Simulation summary

antimony-doped 4H-SiC (P6_3mc) with [Sb_C] = 3.8×10²⁰ cm⁻³ (0.781% of that sublattice) (dopants: neutral and periodic, site: hexagonal, neighbors: 4 Si, lattice: undoped r2SCAN, site symmetry: 3m, SOC: off) was studied in r²SCAN (remark: not checked against measurements; another form is close in energy, and other methods may prefer it; the valence band edge is ill-defined), where its theoretical mean energy of the in-gap impurity band above the valence band maximum equals 0.16 eV, its theoretical energy of the in-gap impurity band bottom with respect to the valence band edge equals 0.00 eV, its theoretical highest energy of the in-gap dopant band relative to the VB edge equals 0.27 eV, its degree of filling of the impurity band in the forbidden gap equals 100 %, its fraction of the in-gap impurity band localized on Sb equals 25 % and its in-gap IB weight on the NN atoms of Sb equals 9 %.
Within TASK on r2SCAN geometries, 4H-SiC (P63mc) doped with selenium to 1.3×10²¹ cm⁻³ (2.78% of the carbon sites) (neutral dopants in a periodic cell, on a hexagonal site adjacent to 4 Si, pure-host r2SCAN lattice, site symmetry m, spin-orbit coupling excluded) (remark: not checked against measurements; another form is close in energy, and other methods may prefer it) is found to have a theoretical mean energy of the in-gap impurity band above the valence band maximum of 2.11 eV, a theoretical energy of the in-gap impurity band bottom with respect to the valence band edge of 1.84 eV, a theoretical highest energy of the in-gap dopant band relative to the VB edge of 2.36 eV, a degree of filling of the impurity band in the forbidden gap of 100 %, a fraction of the in-gap impurity band localized on Se of 3 % and an in-gap IB weight on the NN atoms of Se of 24 %.